Computed values

Task: estimate the harmonic transition-state theory on RPBE//rev-vdW-DF2 result for the reaction cyclo[C(CH2CH3)CH2CHCHCHCH]* → PhEt* + H* on Ru(10-15) (PhEt: ethylbenzene).
Answer: log10 k_fwd (s⁻¹) at 200 °C 9.4, log10 k_fwd (s⁻¹) at 300 °C 10.1, log10 k_fwd (s⁻¹) at 400 °C 10.6 and log10 of the reverse reaction rate per site in s⁻¹ at unit coverages and 300 °C 4.6

Task: estimate the harmonic transition-state theory on rev-vdW-DF2 result for the bond scission of adsorbed Al(CH3)Br2 that gives Al(CH3)Br* and Br* on molybdenum (111) (remark: this method missed its lab check on barriers).
Answer: log10 k_fwd (s⁻¹) at 200 °C 10.3, log10 k_fwd (s⁻¹) at 300 °C 10.7, log10 k_fwd (s⁻¹) at 400 °C 10.9, log10 of the reverse reaction rate per site in s⁻¹ at unit coverages and 300 °C 7.5 and log10 of the reactive uptake coefficient per gas-surface collision at T = 300 °C 0.0

Q: What does harmonic transition-state theory on r2SCAN+rVV10//rev-vdW-DF2 give for the dissociation step *Al(CH3)Cl → *AlCl + *CH3 on the (111) facet of Rh (remark: the same calculation in rev-vdW-DF2 missed its lab check on barriers; the slab's lower magnetic state isn't used)?
A: The log10 k_fwd (s⁻¹) at 200 °C is 10.7, the log10 k_fwd (s⁻¹) at 300 °C is 11.0, the log10 k_fwd (s⁻¹) at 400 °C is 11.2 and the log10 of the reverse reaction rate per site in s⁻¹ at unit coverages and 300 °C is 9.5.